Calculated properties

Q: What does r2SCAN+D3(BJ) give for Nb2YCs3O8 (P-3m1)?
A: The maximum phonon frequency at Γ (simulation cell) is 882.6 cm-1.